Simulation summary

Ga2S3 in R-3m
functional: HSE06 hybrid DFT
heavier-carrier mean m* from HSE06: 0.76 m₀

Sm2O2Te in I4/mmm, #139
functional: HSE06 hybrid DFT
heavier-carrier mean m* from HSE06: 2.46 m₀